First-principles data

1. the gas-phase dissociative ionization e⁻ + GeO(OH)2 → GeO(OH)⁺ + OH + 2 e⁻: PBE0-D3(BJ)//ωB97X-D3(BJ) (remark: not checked against measurements) thermochemical threshold Eth(0 K) 13.15 eV
2. dissociative electron capture by gaseous WHF₃ to give WF₃ + H⁻: B2GP-PLYP-D3(BJ)//ωB97X-D3(BJ) (remark: not checked against measurements; a ground state's spin is unsure) thermochemical threshold Eth(0 K) 2.30 eV
3. the gas-phase dissociative electron attachment e⁻ + TiCp(OMe) → TiCp⁻ + OCH3: B2GP-PLYP-D3(BJ)//ωB97X-D3(BJ) (remark: not checked against measurements; a ground state's spin is unsure) thermochemical threshold Eth(0 K) 4.65 eV
4. dissociative ionization of gas-phase BCl₂(OH₂) by electron impact to give BCl(OH₂)⁺ + Cl + 2e⁻: r²SCAN-D4//ωB97X-D3(BJ) (remark: not checked against measurements) thermochemical threshold Eth(0 K) 11.06 eV
5. dissociative electron capture by gaseous VO₂Cl to give VOCl + O⁻: CCSD(T)//ωB97X-D3(BJ) (remark: not checked against measurements; some of this molecule's thresholds have a large triples correction) thermochemical threshold Eth(0 K) 4.42 eV
6. gas-phase EI fragmentation pathway RuF(CO) + e⁻ → Ru(CO) + F⁺ + 2e⁻: ωB97M-V//ωB97X-D3(BJ) (remark: not checked against measurements) thermochemical threshold Eth(0 K) 21.75 eV
7. dissociative electron attachment to gas-phase GeBr₂ yielding GeBr⁻ + Br: B2GP-PLYP-D3(BJ)//ωB97X-D3(BJ) (remark: not checked against measurements) thermochemical threshold Eth(0 K) 2.11 eV
8. the gas-phase dissociative ionization e⁻ + SbCl2(NHMe) → SbCl(NHMe) + Cl⁺ + 2 e⁻: r²SCAN-D4//ωB97X-D3(BJ) (remark: not checked against measurements) thermochemical threshold Eth(0 K) 16.54 eV
9. gas-phase EI fragmentation pathway SiO₂ + e⁻ → SiO + O⁺ + 2e⁻: ωB97M-V//ωB97X-D3(BJ) (remark: not checked against measurements) thermochemical threshold Eth(0 K) 18.03 eV
10. gas-phase dissociative electron attachment e⁻ + InEt3 → InEt2 + C2H5⁻: ωB97M-V//ωB97X-D3(BJ) (remark: not checked against measurements) thermochemical threshold Eth(0 K) 2.71 eV
11. the gas-phase dissociative electron attachment e⁻ + AlH(nBu) → Al(nBu) + H⁻: PBE0-D3(BJ)//ωB97X-D3(BJ) (remark: not checked against measurements) thermochemical threshold Eth(0 K) 1.51 eV
12. dissociative electron capture by gaseous BCl₃(PH₃) to give BCl₂(PH₃) + Cl⁻: PBE0-D3(BJ)//ωB97X-D3(BJ) (remark: not checked against measurements) thermochemical threshold Eth(0 K) 0.80 eV
13. the gas-phase dissociative electron attachment e⁻ + Cu(NH2)2 → Cu(NH2)⁻ + NH2: ωB97M-V//ωB97X-D3(BJ) (remark: not checked against measurements; the double hybrid and the other functionals disagree) thermochemical threshold Eth(0 K) 2.03 eV
14. the gas-phase ion-pair formation e⁻ + HNO → NH⁺ + O⁻ + e⁻: ωB97M-V//ωB97X-D3(BJ) (remark: not checked against measurements; a ground state's spin is unsure) thermochemical threshold Eth(0 K) 17.07 eV
15. electron-induced dipolar dissociation of gaseous MoCl₂Br₃ into Br⁻ and MoCl₂Br₂⁺: r²SCAN-D4//ωB97X-D3(BJ) (remark: not checked against measurements) thermochemical threshold Eth(0 K) 6.51 eV
16. gas-phase dissociative electron attachment e⁻ + SiMe2(NC4H8) → SiMe2⁻ + NC4H8, ligand: pyrrolidino: CCSD(T)//ωB97X-D3(BJ) (remark: not checked against measurements) thermochemical threshold Eth(0 K) 2.45 eV